Simulation summary

Task: estimate the r²SCAN+rVV10 result for CuHg2AlTe4 [Pmn21].
Answer: density 6.79 g/cm³, energy above competing phases 7 meV/atom and cohesive energy 2.68 eV/atom

Q: What does r²SCAN give for Pt3B [P2221]?
A: The density is 17.95 g/cm³, the energy above competing phases is -21 meV/atom, the cohesive energy is 6.02 eV/atom and the states at Fermi level is 0.46 per eV per atom.

Task: estimate the r²SCAN result for La6Ir3O [Cmc21, #36].
Answer: density 8.37 g/cm³, energy above competing phases 19 meV/atom, cohesive energy 5.97 eV/atom and states at Fermi level 0.67 per eV per atom

Q: What does PBEsol give for Ni2ZnGaGe2 [R3m, #160]?
A: The density is 7.52 g/cm³, the energy above competing phases is 42 meV/atom and the states at Fermi level is 0.37 per eV per atom.